Computed values

DFT-PBEsol run on (112̄0)-oriented YAlInN₃ surface in P3m1, no. 156, 9.7 Å slab finished: mean distance to the nearest neighbour = 2.054 Å, distance between the film's outermost nuclei = 8.701 Å, shortest distance between two atoms = 1.872 Å